Calculated properties

Calculations on In2SrCl2Br2 (C2/m) with rVV10 yield a ⟨d⟩ from the Sr site to its 6 NNs of 2.933 angstrom.